First-principles data

[DFT (PBE)] BaZrO₂F₂ in R3m: unit-cell parameter a = 3.900 angstrom, cell parameter along the c axis = 20.47 angstrom, crystallographic density Dx = 5.514 g/cm3, mean distance to the closest neighbouring atom = 2.222 angstrom